Simulation summary

When a Hf8C2N3(20-1) slab [C2/m, No. 12] is calculated with DFT-r2SCAN, the γ_surf is 2.35 J m⁻².
When Dy5Co2Ru [I4/mcm, No. 140] is calculated with DFT-r2SCAN (remark: 4f moments left out; the magnetic order is undecided), the maximum local magnetic moment is 1.00 Bohr magnetons, the magnetic polarization J is 0.05 T, the magnitude of the spin polarization at the Fermi level is 11 % and the E(lowest non-FM order) − E(FM) is 2 meV per magnetic atom.
When a Tl2HgSiSe4(100) slab [I-42m, No. 121] is calculated with r²SCAN+rVV10, the γ_surf is 0.31 J m⁻².
We ran r²SCAN+rVV10 on the (132) surface of MgCd4Te5 [I-4] and found that its γ_surf is 0.39 J m⁻².
We ran DFT-r2SCAN on Sr3Ir2Sn2 [Pbcm, No. 57] and found that its E_form of the lowest-energy stoichiometric antisite pair is 1.29 eV.
We ran DFT-HSE06 on Ba3Bi2Se6 [C2/m, No. 12] and found that its theoretical minimum direct band gap is 1.28 eV and its theoretical band-gap energy (incl. SOC) is 0.87 eV.
We ran DFT-r2SCAN on ScNbO2 [P21/m] and found that its volume is 13.7 Å^3/atom.
We ran r²SCAN+rVV10 on Na2Sn2Se3 [I2_13, No. 199] and found that its heat of formation is -0.80 eV/atom.
We ran DFT-HSE06 on ordered Bi2Te0.5S2.5 [C2/m, No. 12] and found that its theoretical minimum direct band gap is 1.02 eV.
When Zr5Sb4 [P63/mcm] is calculated with DFT-r2SCAN (remark: metallic, and in good metals electrons carry most of the heat), the average sound velocity vm is 2.84 km s⁻¹, the maximum speed of sound in any direction is 5.06 km s⁻¹, the speed of the slowest acoustic mode in its slowest direction is 2.29 km s⁻¹, the polycrystalline acoustic impedance is 37.5 MRayl and the Cahill minimum thermal conductivity κ_min at 300 K is 0.65 W/m·K.
When ScNiZn [Cmcm, No. 63] is calculated with r²SCAN+rVV10, the K0 is 119 GPa.
When Gd(SH)S [P2_1/m, No. 11] is calculated with r²SCAN+rVV10, the maximum local magnetic moment is 6.97 Bohr magnetons, the magnetic polarization J is 0.00 T and the E(lowest non-FM order) − E(FM) is -2 meV per magnetic atom.
When GdTiO3 [Pnma] (double counting: following, kelvin: 600) is calculated with r²SCAN+DMFT at 600 K, the DMFT magnetic-ion character of the band-edge states (lesser of the two edge values, 0 if there is no gap or a broad band defines it) is 84 %.
We ran DFT-r2SCAN on a Ba6Mg7F26(103) slab [Immm, No. 71] and found that its γ_surf is 0.67 J m⁻².
When a FePO4-II(112) slab is calculated with DFT-r2SCAN, the γ_surf is 0.53 J m⁻².
We ran DFT-r2SCAN on Sr2CuFeO6 [Fm-3m, No. 225] and found that its magnetic moment is 0.00 μB per atom.
When Ba2Sb2O5 [Pnma, No. 62] is calculated with DFT-r2SCAN, the elastic shear modulus is 20 GPa and the E-modulus is 52 GPa.
When Li2ZnSi [P6_3/mmc, No. 194] is calculated with DFT-r2SCAN, the heat of formation is -0.32 eV/atom.
When Sr7W4O19 [C2/m, No. 12] is calculated with DFT-HSE06, the theoretical minimum direct band gap is 4.24 eV.
In the lab, In2O3 (bixbyite, Ia-3) shows a band gap of 2.9 eV (direct). When In2O3 [Pnma, No. 62] is calculated with DFT-HSE06, the theoretical minimum direct band gap is 1.74 eV.
We ran DFT-HSE06 on Sn4Se3S [Pm] and found that its magnetic moment is 0.00 μB per atom.
We ran r²SCAN+rVV10 on CuZn7 [P-6m2] and found that its crystallographic density Dx is 8.10 g/cm^3, its ΔE vs. competing phases is 1 meV per atom, its cohesive energy is 2.04 eV/atom and its total density of states (TDOS) at EF is 0.16 per eV per atom.
When Al-site vanadium in GaAl2P3 [Cc, No. 9] is calculated with r²SCAN, against HSE06's band edges, the donor level below the CBM is 1.94 eV, the acceptor charge transition level referenced to the VBM is 2.06 eV and the ionisation energy of the defect's deepest level with respect to the closer band edge is 0.35 eV.
When a Hf3C2O(310) slab [C2/m, No. 12] is calculated with DFT-PBEsol, the γ_surf is 1.86 J m⁻².
We ran DFT-r2SCAN on an Ag8Zn4MnSc3F28(10-1) slab [Pm, No. 6] (remark: may be polar) and found that its γ_surf is 0.47 J m⁻².
We ran DFT-HSE06 on pyrochlore Y2Hf2O7 [Fd-3m, No. 227] and found that its theoretical minimum direct band gap is 4.80 eV, its crystallographic density Dx is 7.53 g/cm^3 and its ΔE vs. competing phases is 38 meV per atom.
When a NaTlBi4(061) slab [Cmcm, No. 63] is calculated with r²SCAN+rVV10, the γ_surf is 0.33 J m⁻².
We ran DFT-HSE06 on GaTa3O9 [C2/c, No. 15] and found that its heat of formation is -2.57 eV/atom.
We ran r²SCAN+rVV10 on Cs3Bi4 [Immm, No. 71] and found that its heat of formation is -0.43 eV/atom.
When Ruddlesden-Popper Sr2ZrO4 is calculated with r²SCAN+rVV10, the crystallographic density Dx is 5.11 g/cm^3, the ΔE vs. competing phases is 39 meV per atom and the cohesive energy is 6.46 eV/atom.
We ran DFT-HSE06 on orthorhombic PrGaO3 (remark: without spin-orbit coupling) and found that its minimum direct CB1–CB2 splitting near the CBM (HSE06, up to 5 eV) is 0.57 eV.
When Ga2SnBr6 [R3, No. 146] is calculated with r²SCAN+rVV10, the elastic shear modulus is 4 GPa and the E-modulus is 11 GPa.